compound; symmetry; method; remark; net spin moment [Bohr magnetons per atom]
FeCuAlGe; F-43m, cubic; PBEsol; -; 0.0
Tm7Te; Cmcm, orthorhombic; r²SCAN; "4f moments left out; the magnetic order is undecided"; 0.0
Cu3SiO5; Cmmm, orthorhombic; r²SCAN; -; 0.0
CuCoCr2Te6; P3m1; r²SCAN+rVV10; the magnetic order is undecided; 0.5
HfTi3O5; C2, monoclinic; r²SCAN+U; the magnetic order is undecided; 0.1
Fe4Be23B4; R-3m; r²SCAN; the magnetic order is undecided; 0.0
Mn22PdB6; Fm-3m, cubic; r²SCAN; -; 0.0
CoSnGe; Cmce, orthorhombic; r²SCAN; -; 0.0
Li8AgBi3; P63/mcm, hexagonal; r²SCAN+rVV10; -; 0.0
LaRuB; Pnma, orthorhombic; r²SCAN; -; 0.0
LaNiAl3; I4mm, tetragonal; r²SCAN; -; 0.0
CrNbRuSe6; C2/m, monoclinic; r²SCAN+rVV10; the magnetic order is undecided; 0.3
Bi2NiO5; C2/c, monoclinic; r²SCAN+U+rVV10; -; 0.0
YCuO3; Pnma, orthorhombic; r²SCAN; -; 0.0
Mn2Au2Te; P21/m, monoclinic; r²SCAN+rVV10; the magnetic order is undecided; 0.4
Ti3WN6; Fdd2; r²SCAN; -; 0.0
Ti2AuGa; Pmm2; r²SCAN; the magnetic order is undecided; 0.0
CuSc2TaN4; Pbca, orthorhombic; r²SCAN; -; 0.0
VN2O7; P21/c; r²SCAN+U+rVV10; -; 0.0
Mg2CoSe3; Cmc21, orthorhombic; r²SCAN+rVV10; -; 0.0
CuIn3Si2; Pbcm, orthorhombic; r²SCAN; -; 0.0
Al3NbO6; Cmcm; r²SCAN; -; 0.0
β-ZrSi; -; r²SCAN; -; 0.0
MgW2MoN6; R3m; r²SCAN; -; 0.0
InTaF8; P-3, trigonal; r²SCAN+rVV10; -; 0.0
Fe13Ni3; Amm2, orthorhombic; r²SCAN; -; 2.4
Te2S; P21, monoclinic; r²SCAN+rVV10; -; 0.0
YMg3AsP2; P63mc, hexagonal; r²SCAN; -; 0.0
Sc6Ga2O; Fm-3m, cubic; PBEsol; -; 0.0
Hf2Mo2N; P3, trigonal; r²SCAN; -; 0.0
Mo3Bi; Pmma, orthorhombic; r²SCAN+rVV10; -; 0.0
hexagonal VSi2; -; r²SCAN; the magnetic order is undecided; 0.1